{"formula": "Al4 Au3 Ir1 La2", "sg": "P-4m2, no. 115", "case": "Ir_Al^{0} defect (site 1 of 3), 30-atom supercell, referenced to the pure elements", "xc": "PBEsol", "defect formation energy [eV]": 1.82}
{"formula": "H2 I2 O3 Pb3", "sg": "P-1, no. 2", "case": "V_H^{0} defect, 40-atom supercell, referenced to the pure elements", "xc": "MACE-MPA-0 (machine-learned potential)", "defect formation energy [eV]": 1.15}
{"formula": "As2 O8 Sc1 Y1", "sg": "I-4m2, no. 119", "case": "Y_Sc^{0} defect, 48-atom supercell, referenced to the pure elements", "xc": "PBEsol", "defect formation energy [eV]": -0.95}
{"formula": "Mg2 O6 Sn1 Zr1", "sg": "R3, no. 146", "case": "V_Mg^{0} defect (site 1 of 2), 40-atom supercell, referenced to the pure elements", "xc": "HSE06", "remark": "doubtful: it includes the strain energy of another functional's geometry", "defect formation energy [eV]": 10.04}
{"formula": "K2CdSn", "sg": "Cmcm", "case": "neutral Cd interstitial, 32-atom cell, from the pure elements", "xc": "vdW-DF2", "remark": "doubtful: it includes the strain energy of another functional's geometry", "defect formation energy [eV]": 0.94}
{"formula": "Mo4SSe4Te3", "sg": "Cm", "case": "neutral Mo-on-Te antisite (site 1 of 3), 24-atom cell, from the pure elements", "xc": "BEEF-vdW", "remark": "doubtful: it includes the strain energy of another functional's geometry", "defect formation energy [eV]": 3.67}
{"formula": "TiNbC2", "sg": "P4/mmm", "case": "neutral Ti-on-Nb antisite, 32-atom cell, from the pure elements", "xc": "PBEsol", "defect formation energy [eV]": -0.50}
{"formula": "Ba2 Ga4 Ge3 Zn1", "sg": "P-4m2, no. 115", "case": "Zn_Ga^{0} defect (site 3 of 3), 30-atom supercell, referenced to the pure elements", "xc": "PET-OMAD-S (machine-learned potential)", "defect formation energy [eV]": 0.11}
{"formula": "Cd1 Te4 Zn3", "sg": "P-4m2, no. 115", "case": "Zn_Cd^{0} defect, 32-atom supercell, referenced to the pure elements", "xc": "r2SCAN", "defect formation energy [eV]": -0.01}
{"formula": "HfTi3O8", "sg": "Cm", "case": "neutral Ti interstitial, 36-atom cell, from the pure elements", "xc": "r2SCAN", "defect formation energy [eV]": -0.15}
{"formula": "Zr2CS MAX phase", "case": "V_C^{0} defect, 32-atom supercell, referenced to the pure elements", "xc": "r2SCAN", "defect formation energy [eV]": 3.46}
{"formula": "Ag2 Sr1 Zn1", "sg": "R-3m, no. 166", "case": "C_i^{0} defect, 32-atom supercell, referenced to the pure elements", "xc": "PBEsol", "remark": "doubtful", "defect formation energy [eV]": 2.85}
{"formula": "C1 N1 Zr2", "sg": "P3m1, no. 156", "case": "V_Zr^{0} defect (site 3 of 6), 36-atom supercell, referenced to the pure elements", "xc": "HSE06", "remark": "doubtful: it includes the strain energy of another functional's geometry", "defect formation energy [eV]": 6.23}
{"formula": "C4 Ge2 Si5 Sn1", "sg": "Pm, no. 6", "case": "V_Si^{0} defect (site 3 of 5), 24-atom supercell, referenced to the pure elements", "xc": "r2SCAN", "defect formation energy [eV]": -1.10}
{"formula": "TiCoPtAl", "sg": "R3m", "case": "neutral Pt-on-Co antisite, 32-atom cell, from the pure elements", "xc": "r²SCAN+rVV10", "defect formation energy [eV]": -0.02}
{"formula": "Co1 Ni10 Pd1", "sg": "Imm2, no. 44", "case": "Co_Ni^{0} defect (site 4 of 7), 36-atom supercell, referenced to the pure elements", "xc": "PBEsol", "defect formation energy [eV]": -0.11}
{"formula": "Bi5SbS3Te6", "case": "neutral Bi-on-S antisite (site 2 of 3) in a sheet, 30-atom cell, from the pure elements", "xc": "r2SCAN", "remark": "doubtful: the cells may differ in a second way, such as a distortion that only some of them made, so their differences needn't come from the stated change", "defect formation energy [eV]": 1.25}
{"formula": "Ga1 O1 P1 S3", "sg": "P1, no. 1", "case": "P_Ga^{0} defect, 36-atom supercell, referenced to the pure elements", "xc": "r²SCAN+rVV10", "remark": "doubtful: it includes the strain energy of another functional's geometry", "defect formation energy [eV]": 3.25}
{"formula": "Mg3Sc3Rh2", "sg": "P-62m", "case": "neutral Mg vacancy, 24-atom cell, from the pure elements", "xc": "r2SCAN", "defect formation energy [eV]": 1.03}
{"formula": "Na2 O4 Rb2 Th1", "sg": "C2/m, no. 12", "case": "V_O^{0} defect (3-fold site), 27-atom supercell, referenced to the pure elements", "xc": "r2SCAN", "defect formation energy [eV]": 5.85}
{"formula": "Hf2 S8 Ta1 Zr1", "sg": "P2/m, no. 10", "case": "V_S^{0} defect (site 4 of 4), 24-atom supercell, referenced to the pure elements", "xc": "MACE-MPA-0 (machine-learned potential)", "remark": "doubtful: it includes the strain energy of another functional's geometry", "defect formation energy [eV]": 2.85}
{"formula": "Y2HfIr3", "sg": "P4/mmm", "case": "neutral Ir vacancy (12-fold site), 24-atom cell, from the pure elements", "xc": "r2SCAN", "defect formation energy [eV]": 1.47}
{"formula": "CoC4N2H4Cl2", "case": "N_C^{0} defect in a sheet, 26-atom supercell, referenced to the pure elements", "xc": "r2SCAN", "remark": "doubtful", "defect formation energy [eV]": 1.03}
{"formula": "CaY3Pt8", "sg": "P3m1", "case": "neutral Y-on-Pt antisite (site 4 of 4), 36-atom cell, from the pure elements", "xc": "r2SCAN", "defect formation energy [eV]": 1.02}
{"formula": "Cd3ZnS4", "sg": "R3m", "case": "neutral Zn interstitial, 32-atom cell, from the pure elements", "xc": "r²SCAN+rVV10", "defect formation energy [eV]": 2.82}
{"formula": "Pd5 Sn1 Te2", "case": "Te_Pd^{0} defect (12-fold site) in a sheet, 32-atom supercell, referenced to the pure elements", "xc": "SOGGA", "remark": "doubtful: it includes the strain energy of another functional's geometry", "defect formation energy [eV]": 2.63}
{"formula": "Pt1 Se4 Zr1", "sg": "C2/m, no. 12", "case": "Li_i^{0} defect, 36-atom supercell, referenced to the pure elements", "xc": "r²SCAN-L", "remark": "doubtful: it includes the strain energy of another functional's geometry", "defect formation energy [eV]": -1.35}
{"formula": "Cd1 Hg2 S2 Se1", "sg": "C2, no. 5", "case": "Hg_i^{0} defect, 24-atom supercell, referenced to the pure elements", "xc": "r²SCAN+D3(BJ)", "defect formation energy [eV]": 1.84}
{"formula": "GaAl4As2Sb3", "sg": "P1", "case": "neutral O interstitial, 40-atom cell, from the pure elements", "xc": "PBEsol", "defect formation energy [eV]": -1.82}
{"formula": "Mg2Pt6B", "sg": "P4/mmm", "case": "neutral Mg vacancy, 36-atom cell, from the pure elements", "xc": "r2SCAN", "defect formation energy [eV]": 3.51}
{"formula": "Br4 In1 Rb1 Tl2", "sg": "P2/m, no. 10", "case": "V_In^{0} defect, 32-atom supercell, referenced to the pure elements", "xc": "PBEsol", "defect formation energy [eV]": 0.76}
{"formula": "Au1 La2 Rh3 Sb4", "sg": "P-4m2, no. 115", "case": "Rh_Sb^{0} defect (site 3 of 3), 30-atom supercell, referenced to the pure elements", "xc": "PET-OMat-S (machine-learned potential)", "defect formation energy [eV]": 2.11}